DFT results

Nb4VNi4P4 (I4/m)
functional: r2SCAN
ε2^inter(3 eV): 16
ε2^inter(5 eV): 11